Calculated properties

AlLa3Mg [Cmcm, no. 63] | r2SCAN+D3(BJ)+SOC | V/N: 29.8 Å^3/atom
V5Al [Cmmm] | vdW-DF2 | V/N: 14.3 Å^3/atom